## amorphous SiO$_{2}$ with 4.1 OH/nm², band of the Hf-N stretch of N bonded to two C and Hf (mixed with the skeletal bend at N bonded to two C and Hf; the lower in wavenumber of 2 such; 2 modes per cell) at the reacting site before the step O-H* + O-Hf(NEtMe)3* → (O)2Hf(NEtMe)2* + HNEtMe (earlier: Hf(NEtMe)4 binds at O-H and loses NEtMe as HNEtMe), 1.5 nm² supercell
rev-vdW-DF2 results
remark: not checked against measurements; one small patch, and a learned potential made the glass
infrared intensity (per cell, field normal to the surface): 2.6 km/mol

## a-InGaZnO$_{4}$, Zn atom (neighbours O at 1.98, 2.00, 2.03, 2.10 and 2.40 Å; nearest metal Ga at 2.88 Å; 4.21 Å from the defect) at an O vacancy holding two H (charge +1; as two H on metals; the missing O was bonded to 2 In, 1 Ga and 1 Zn; nearest metals In at 2.1 Å, Zn at 2.2 Å, Ga at 2.3 Å, In at 2.7 Å and Zn at 3.1 Å)
r2SCAN results
remark: a learned potential made the glass; the structure isn't a minimum in HSE06; the isotropic part lacks core polarization; this form is never the stable one in HSE06
isotropic ⁶⁷Zn hyperfine coupling: 11.2 MHz
principal ⁶⁷Zn hyperfine value (smallest in size): 8.7 MHz
principal ⁶⁷Zn hyperfine value (middle in size): 10.0 MHz
principal ⁶⁷Zn hyperfine value (largest in size): 14.9 MHz

## the gas-phase reaction PbCl → Pb + Cl
a collision-limit estimate on ωB97M(2)//PBE0-D3(BJ) results
remark: not checked against measurements; spin-orbit coupling is treated only roughly
log10 of an upper bound on the high-pressure rate constant in s⁻¹ (200 °C): -19.6
log10 of an upper bound on the high-pressure rate constant in s⁻¹ (300 °C): -13.8
log10 of an upper bound on the high-pressure rate constant in s⁻¹ (400 °C): -9.7

## the reaction Al(acac)(CH3)* → Al(CH3)* + acac* on Rh(111), acac: acetylacetonate
optB88-vdW//rev-vdW-DF2 results
remark: the same calculation in rev-vdW-DF2 missed its lab check
activation barrier from the adsorbed reactant: 1.32 eV

## amorphous Al$_{2}$O$_{3}$ with 7.2 OH/nm², bis(cyclopentadienyl)dihydridomolybdenum adsorbed on a full inhibitor layer of (dimethylamino)trimethylsilane (bound by SiMe3(NMe2) + H* → SiC3H9* + C2H7N; 2.7 per nm²), less one molecule per cell,, 1.11 nm² surface unit cell
ωB97M-V//r2SCAN+rVV10 results
remark: not checked against measurements; one patch of a glass that a learned potential made; the slab has a lower form
molecular adsorption energy (negative if bound): -1.00 eV

## tungsten monocarbide [P$\bar{6}$m2, #187], vacancy-assisted Na migration, replacing tungsten, with a tungsten-site vacancy as its partner
RPBE on r2SCAN geometries results
remark: not checked against measurements; activation energies built on it missed their lab check
migration barrier (within the (001) plane): 3.80 eV
upper bound on the migration barrier (in all three dimensions): 4.12 eV
top of the highest hop in which the guest moves (above the lowest guest-vacancy pair): 1.16 eV

## elemental silicon, Bi-Sn pair (Bi$_\text{Si}$–Sn$_\text{Si}$), charge +1, atom: Si with 3 Si at 2.33 to 2.34 Å and 1 Bi at 2.61 Å, 2.6 Å from the defect
HSE06 ΔSCF on r2SCAN geometries results
remark: such values missed their lab check; one k-point can split like atoms by about 0.3 eV; the frozen core may make Si's shifts 10 to 20% too large
core-level Si 2p binding-energy shift (relative to the perfect crystal): 0.51 eV

## elementary step H$_{2}$O* + F* → HF* + OH* on Ir(111)
rev-vdW-DF2 results
remark: the saddle is only one stage's, and another may be higher; DFT didn't follow the whole path
O-H distance in the transition state (breaking bond): 2.44 Å
H-F distance in the transition state (forming bond): 0.94 Å
magnitude of the transition state's imaginary frequency (rigid slab): 217 cm-1
net Bader charge on the adsorbate in the transition state: -0.44 e
zero-point correction to the forward barrier: -0.07 eV

## the gas-phase dissociative ionization e⁻ + CaS → Ca⁺ + S + 2 e⁻
r2SCAN-D4//ωB97X-D3(BJ) results
remark: not checked against measurements
thermochemical threshold energy at 0 K: 9.77 eV

## perovskite-structured SrZrO$_{3}$, (110) thin film, 0% in-plane biaxial strain, P$\bar{1}$, pseudocubic setting with a ≤ b, single domain, clamped cell, 0 K
r2SCAN+rVV10 with PBEsol's Born charges and ε∞ results
remark: not checked against measurements
lowest principal static permittivity: 31.6
middle principal static permittivity: 35.4
highest principal static permittivity: 36.4

## a-Ga$_{2}$O$_{3}$, O atom (bonded to 3 Ga; 3.84 Å from the defect) at interstitial H (charge -1; as a hydroxyl; nearest metals Ga at 2.2 Å, Ga at 2.7 Å, Ga at 3.0 Å, Ga at 3.2 Å and Ga at 3.3 Å)
r2SCAN results
remark: not checked against measurements; a learned potential made the glass; metals trap two of the electrons, and in HSE06 such forms are almost never as stable as charge +1; includes a lasting rearrangement of the glass; without the cell's charged background, about 0.2 eV higher per unit of positive charge; with the core hole its sign may differ
initial-state O 1s binding-energy shift (relative to its element's mean in the defect-free film): 0.61 eV
initial-state O 1s binding-energy shift (relative to the same atom without the defect): -0.26 eV

## the reaction CH3NHCHCH2* → CH3NHCCH2* + H* on Ni(111)
optB88-vdW//rev-vdW-DF2 results
remark: not checked against measurements
reaction energy (each species adsorbed separately): 0.07 eV

## columbium, diffusion of the Cu$_\text{Nb}$-v$_\text{Nb}$ complex, path: the lowest for long-range travel
RPBE results
remark: an unconfirmed saddle; the same calculation in PBEsol missed its lab check
migration volume (positive if pressure raises the barrier): 2.3 Å³
slope of the migration barrier with tensile biaxial strain in the (110) plane (minimum over orientations): -54 meV/%
slope of the migration barrier with tensile biaxial strain in the (110) plane (maximum over orientations): 30 meV/%
slope of the migration barrier with tensile strain under uniaxial stress along [100]: -7 meV/%

## bare W(110), butanoic acid adsorbed, 1.13 nm² cell
RPBE//r2SCAN+rVV10 results
remark: not checked against measurements; the adsorbed molecule has a nearly broken bond
molecular adsorption energy (negative if bound): -0.45 eV

## gaseous HfCl(NH2)3, name: triamidochlorohafnium
ωB97M-V without VV10//ωB97X-D3(BJ) results
remark: not checked against measurements
mean static electronic polarizability: 12.3 Å³

## amorphous Ga-Zn oxide (Ga:Zn = 1:2), O atom (bonded to 2 Ga and 1 Zn; to 3 Ga without the defect; 3.82 Å from the defect) at interstitial H (charge -1; as a hydroxyl; nearest metals Ga at 2.3 Å, Zn at 2.4 Å, Ga at 2.7 Å, Ga at 2.8 Å and Zn at 2.9 Å)
r2SCAN results
remark: such values missed their lab check; a learned potential made the glass; metals trap two of the electrons, and in HSE06 such forms are almost never as stable as charge +1
quadrupole coupling C_Q of ¹⁷O: 6.24 MHz
field-gradient asymmetry η: 0.60